At the LDA level, the (11$\bar{2}$0) surface plane of tungsten phosphide (WP) (P$\bar{6}$m2) (4.8-Å-thick slab) shows a work function of 4.8 eV.

According to LDA, N substituting for O (site 1 of 3) in CuSn5O6 (P4mm) (8.33% N) has a density of states within about 0.4 eV of the Fermi level of 0.184 states/eV per atom.

At the PBE+D3(BJ) level, a Li-on-Mg substitution (Li$_\text{Mg}$) (site 3 of 3) in Mg$_3$ZnO$_4$ (Pmm2) (biaxially strained by +0.75% in (010) (hexagonal {0001}), doped with 16.7% lithium) shows a computed widest gap near the Fermi level of 2.499 eV and a computed gap between filled and empty levels of 0.000 eV.

At the PBEsol level, the (100) surface plane of tricopper silicide (Cu$_3$Si) (I4/mmm) (5.4-Å-thick slab) shows a work function of 4.8 eV.

At the r2SCAN level, the (110) surface of Hf2Au (I4/mmm) (11.3 Å film) shows a work function of 3.9 eV.

According to rVV10, Mg$_4$SnGeSi$_2$N$_8$ (P1) (remark: doubtful: it includes the strain energy of another functional's geometry) has an energy of mixing from Mg2GeSiN4 and Mg2SnSiN4 in the Pc structure of 1.065 meV/atom.

According to PBEsol, a neutral Sn vacancy (V$_\text{Sn}$) in SrInSn (P6$_3$/mmc) (36-atom supercell, elemental reference states) has a defect formation energy of 1.3 eV.

According to PET-OMat-S (machine-learned potential), a neutral S vacancy (V$_\text{S}$) (site 1 of 3) in aluminum sulfide (Al$_2$S$_3$) (Cc) (supercell of 30 atoms, under sulfur-rich conditions) has a defect formation energy of 2.7 eV.

According to PBEsol, the Ti$_3$CN$_2$(010) surface (Cmmm) (6.4-Å-thick slab) has a surface energy of 1.7 J/m2.

Measurements on bulk GaN (wurtzite, P63mc) find a band gap of 3.5 eV (300 K). According to revPBE+D3(BJ), the α-gallium nitride(10$\bar{1}$0) surface (11.0-Å-thick slab) has a computed band gap of 1.8 eV.

At the PBE level, a neutral Fe interstitial in Sr2FeH6 (Fm-3m) (36-atom cell, from the pure elements) shows a defect formation energy of 2.5 eV.

According to r2SCAN+D3(BJ), an As-on-S substitution (As$_\text{S}$) (site 3 of 7) in Sn$_4$S$_7$Se (P3m1) (1-in-21 replacement) has a net spin moment of the cell of 1 μB and a largest spin moment on one atom of 0.291 μB.